| Compound | Space group | Case | Functional | Remark | Result |
|---|---|---|---|---|---|
| stannite Cu2CdSnTe4 | - | v_Cd | r²SCAN+rVV10 with HSE06 band edges | further charges may be stable | acceptor level (0/-) above E_v 0.04 eV; acceptor level (0/-) below E_c 0.67 eV; double acceptor level (-/2-) above E_v 0.14 eV; double acceptor level (-/2-) below E_c 0.57 eV |
| monoclinic Al4GeO8 | C2/m | Ga_Ge | r²SCAN with HSE06 band edges | further charges may be stable | acceptor level (0/-) above E_v 1.78 eV; acceptor level (0/-) below E_c 4.17 eV |
| orthorhombic MgZnSe2 | Pna2_1 | v_Mg | r²SCAN+rVV10 with HSE06 band edges | - | double acceptor level (-/2-) above E_v 1.58 eV; double acceptor level (-/2-) below E_c 1.55 eV |
| KLaS2 | R-3m | La vacancy | r²SCAN+rVV10 with HSE06 band edges | further charges may be stable | transition level (3+/+) above E_v 0.69 eV; transition level (3+/+) below E_c 2.80 eV; transition level (+/2-) above E_v 1.38 eV; transition level (+/2-) below E_c 2.11 eV; triple acceptor level (2-/3-) above E_v 1.72 eV; triple acceptor level (2-/3-) below E_c 1.77 eV |